First-principles data

## tungsten mononitride (WN) (P63/mmc, No. 194)
DFT (PBEsol) results
ΔEf: -0.40 eV per atom
observed: WN (phase not stated): formation enthalpy -24 kJ/mol